[vdW-DF2] AgCu8Se6 in R-3, iodine replacing selenium, 1 in 12 (remark: doubtful: it includes the strain energy of another functional's geometry): substitution energy = -0.56 eV